Simulation summary

We ran PBEsol on Cd<sub>2</sub>SrSi<sub>2</sub> (I4/mmm) and found that its ρ<sub>0λ</sub> along c is 29.11 10⁻¹⁶ Ω m².
When AlTa<sub>2</sub>ZrC<sub>2</sub> (P6<sub>3</sub>/mmc) is calculated with BEEF-vdW, the volume per atom is 14.0 Å³ per atom.
We ran r²SCAN+SOC on Al3B3As4Sb2 (P3m1) (-0.75% biaxial strain in the (0001) plane) and found that its volume per atom is 19.8 Å³ per atom.
We ran MGGAC on LaPtI (P-3m1) and found that its electron band mass is 1.55 m_e.